Simulation summary

cubic HgO2 [Pa-3] by DFT (r2SCAN) (remark: doubtful) → shortest O–X distance (X in the first shell) 1.460 Å, longest O bond length in the first coordination shell 1.460 Å
fergusonite LuNbO4 [C2/c] by hybrid DFT (HSE06) → shortest O–X distance (X in the first shell) 1.842 Å, longest O bond length in the first coordination shell 1.912 Å
TiSiO4 [I-4], +3% biaxial strain in the (001) plane by DFT (PBEsol) (remark: doubtful) → shortest O–X distance (X in the first shell) 1.630 Å
monoclinic Ba2SrCaO4 [P2/m] by DFT (r2SCAN) → shortest O–X distance (X in the first shell) 2.518 Å, longest O bond length in the first coordination shell 2.748 Å
moganite (SiO2) [C2/c] by DFT (r2SCAN) → shortest O–X distance (X in the first shell) 1.611 Å, longest O bond length in the first coordination shell 1.620 Å
α-WO3 [P4/nmm], +4.5% shear, axes [001] and [110] by hybrid DFT (HSE06) (remark: doubtful: two programs disagree under PBEsol) → shortest O–X distance (X in the first shell) 1.725 Å
monoclinic LiC2O2 [C2/m] by hybrid DFT (HSE06) → shortest O–X distance (X in the first shell) 1.242 Å, longest O bond length in the first coordination shell 1.249 Å
monoclinic PbBiO2F [P2_1/m] by DFT (r2SCAN) → shortest O–X distance (X in the first shell) 2.267 Å, longest O bond length in the first coordination shell 2.461 Å
monoclinic Rb2Li2ThO4 [C2/m] by DFT (r2SCAN) → shortest O–X distance (X in the first shell) 1.928 Å, longest O bond length in the first coordination shell 2.303 Å
monoclinic SrLaO4 [Cm], +2.25% equibiaxial strain in (100), other strain components zero by DFT (r2SCAN) (remark: doubtful: two programs disagree under PBEsol) → shortest O–X distance (X in the first shell) 1.364 Å
two-layer pseudowollastonite (CaSiO3) by DFT (r2SCAN) → shortest O–X distance (X in the first shell) 1.586 Å, longest O bond length in the first coordination shell 1.665 Å
monoclinic CuNiGe3O8 [Cm] by hybrid DFT (HSE06) → shortest O–X distance (X in the first shell) 1.821 Å, longest O bond length in the first coordination shell 2.114 Å
monoclinic CaNb2O6 [C2/m] by DFT (r2SCAN) → shortest O–X distance (X in the first shell) 1.806 Å, longest O bond length in the first coordination shell 2.230 Å
monoclinic K2Li2PtO4 [C2/m] by hybrid DFT (HSE06) → shortest O–X distance (X in the first shell) 1.832 Å, longest O bond length in the first coordination shell 2.066 Å
monoclinic Sr2ZnO2Br2 [C2/m] by DFT (r2SCAN) → shortest O–X distance (X in the first shell) 1.791 Å, longest O bond length in the first coordination shell 1.791 Å
monoclinic ordered Hf0.75Ti0.25O2 [C2/m] by DFT (r2SCAN) → shortest O–X distance (X in the first shell) 1.979 Å, longest O bond length in the first coordination shell 2.100 Å